Computed values

* adsorbate-free GaAs(110), reaction SiH4(g) → SiH3* + H* (dissociative adsorption; SiH3 goes to the As atom and H to the Ga atom) at two bonded surface atoms (bare Ga and bare As), 1.35 nm² surface cell: transition-state theory on RPBE//r2SCAN+rVV10 (remark: r2SCAN+rVV10 missed its lab check on barriers; a lower path may exist) log10 of the rate of crossing the barrier in s⁻¹ (from the gas at 1 Torr, per free site, 400 °C) -7.0, log10 of the rate of crossing the barrier in s⁻¹ (from the gas at 1 Torr, per free site, 550 °C) -5.1, log10 of the rate of crossing the barrier in s⁻¹ (from the gas at 1 Torr, per free site, 700 °C) -3.7
* gas-phase dissociative electron attachment e⁻ + GeH3(tBu) → GeH3⁻ + tBu: B2GP-PLYP-D3(BJ)//ωB97X-D3(BJ) (remark: not checked against measurements) thermochemical threshold energy at 0 K 1.46 eV
* gas-phase dissociation Nb(OMe)⁻ → Nb⁻ + OCH3: ωB97M-V//ωB97X-D3(BJ) (remark: not checked against measurements; an atom's spin-orbit lowering may be too small) dissociation energy at 0 K 4.14 eV
* amorphous phase of InGaZnO$_4$ (270 K/ps quench), Zn atom (bonded to 5 O; to 4 O without the defect; 2.99 Å from the defect) at an O vacancy holding one H (charge +1; as H on metal; the missing O was bonded to 1 In and 2 Zn; nearest metals Zn at 1.8 Å, In at 2.2 Å, Zn at 2.3 Å, In at 2.8 Å and Ga at 3.1 Å): DFT (r2SCAN) (remark: such values missed their lab check; a learned potential made the glass; includes a lasting rearrangement of the glass) quadrupole coupling C_Q of ⁶⁷Zn -27.9 MHz, field-gradient asymmetry η 0.56